Computed values

| Formula | Case | Functional | Remark | Energy relative to the wurtzite film [meV per formula unit] |
|---|---|---|---|---|
| layered hexagonal (held flat) GaN with La on 33.3% of the cation sites | clamped to the wurtzite phase's (0001) plane at +2% biaxial strain, one quasi-random Ga32La16N48 cell | r²SCAN+rVV10 | not checked against measurements | 295.5 |